Computed values

* Bi_Ta in a-Ta75Si25, mean over sites: RPBE on r2SCAN geometries (remark: not checked against measurements; a learned potential made the glass; only 2 sites gave a value; sites were chosen for an easy hop of the host's atom) binding energy to a neighbouring Ta vacancy (positive if they attract) 0.67 eV
* Re_Ta in a-Ta75Si25, mean over sites: RPBE on r2SCAN geometries (remark: not checked against measurements; a learned potential made the glass; sites were chosen for an easy hop of the host's atom) binding energy to a neighbouring Ta vacancy (positive if they attract) -0.07 eV, barrier to hop into a neighbouring Ta vacancy 1.30 eV, activation energy of the vacancy hop relative to Ta's own (barrier difference less binding) 0.92 eV
* Au on Ta's site in amorphous Ir45Ta55, mean over sites: r2SCAN (remark: not checked against measurements; a learned potential made the glass; only 1 site gave a value; sites were chosen for an easy hop of the host's atom) binding energy to a neighbouring Ta vacancy (positive if they attract) -0.08 eV, barrier to hop into a neighbouring Ta vacancy 0.09 eV